Computed values

- Na4NiIn3O8 (R-3m): r²SCAN+U saturation magnetization 0.062 T, P(EF) 100 %
- Ba4Ru3TaO12 (R-3m): hybrid DFT (HSE06) calculated Eg (direct) 1.62 eV
- CaSb10O10S6 (C2/c): DFT (r2SCAN) modulus of rigidity 14.3 GPa, Young's modulus E 36.6 GPa, ν 0.28, ρ_calc 4.81 g/cc, bulk modulus under hydrostatic loading 27.2 GPa, universal anisotropy factor AU 0.81; vs measured: density = 4.99 g/cm³ (sarabauite, calculated from X-ray cell)
- K3Sm(BO3)2 (Pnma): DFT (r2SCAN) electron effective mass me* along the b direction 0.50 m₀, electron effective mass along [001] 0.60 m₀, electron mass parallel to the a-axis 0.63 m₀